Computed values

Compound, Space group, Case, Method, Theoretical smallest direct gap [eV], experimental value
LiBGeO4, #82, -, HSE06@PBE, 6.911, -
anatase (TiO2), -, "(001) biaxial strain, ε = +3%", GW (G0W0 from PBE), 3.765, "unstrained TiO2 (anatase, I41/amd): smallest direct gap = 3.5 eV"